r2SCAN predicts that Eu₅V₃O₇S₆ (Pmmn) has a mean Bader charge (Eu) of 1.91 e, a mean Bader charge (V) of 1.90 e, a mean Bader charge (O) of -1.23 e and a mean Bader charge (S) of -1.11 e.
r2SCAN+U+rVV10 predicts that Fe2PtCl8 (C2/m) has a formation energy of -0.8 eV per atom.
r2SCAN gives Pb₃Zr₂TiO₉ (Cm) a mean Bader basin volume (Pb) of 20.9 Å³, a mean Bader basin volume (Zr) of 10.1 Å³, a mean Bader basin volume (Ti) of 7.1 Å³ and a mean Bader basin volume (O) of 13.4 Å³.
r2SCAN gives Ti₆AlBi (Amm2) a density of 6.11 g/cm³.
r2SCAN with spin–orbit coupling predicts that Ni4N (Pm-3m) has an orbital moments (spins along c, N) of 0.003 μB and an orbital moments (spins along a, N) of 0.002 μB.
r2SCAN gives MgRuO₄ (P2₁/c) a nearest neighbours (Ru–O) of 1.83 Å and a nearest neighbours (Mg–O) of 2.04 Å.
r2SCAN gives YNi₂Sn₂ (C2/m) a mean Bader charge (Y) of 1.73 e, a mean Bader charge (Ni) of -0.69 e and a mean Bader charge (Sn) of -0.18 e.
r2SCAN predicts that CaAuSi (Pnma) has a mean interband ε2 from 800 to 2500 nm of 18.